First-principles data

* (001)-oriented PdPtIn surface (space group No. 12): DFT (r2SCAN) surface energy 1.3 J/m²